DFT results

At the PBE level, LiNbO3-type lithium metatantalate shows a calculated bandgap energy of 3.9 eV. Experiment gives it a band gap of 4.6 eV. At the PBEsol level, Ba2ZnO3(001) surface (space group C2/c, no. 15) (6.2 Å film) shows a calculated bandgap energy of 2.2 eV. According to r2SCAN+D3(BJ), a sheet of InSbSeTe2 (space group R3m) (1 layer) has a calculated bandgap energy of 0.7 eV. At the LDA level, ordered Mg0.2Cd0.6Hg0.2Te(100) surface (space group Imm2, no. 44) (4.7 Å film) shows a calculated bandgap energy of 1.9 eV.